First-principles data

Within r²SCAN+D4, Ce7Ni3 (space group #186) is found to have a unit-cell edge length a of 9.608 Å and a c-axis lattice parameter of 6.085 Å.

AsI3 (space group #148) (geometry: r2SCAN-rVV10) was studied in B3LYP (remark: it relaxed far from the starting structure), where its theoretical E_g^dir equals 3.27 eV.

Within MS2, CaCu5-type LaNi5 is found to have a magnetization M of 0.34 μ_B/atom.

Within PBE+D3, AgGaTe2 (space group I-42d) is found to have a unit-cell edge length a of 6.316 Å and a c-axis lattice parameter of 12.108 Å. Experimentally, it has a = 6.301, c = 11.96 Å (chalcopyrite, 298 K).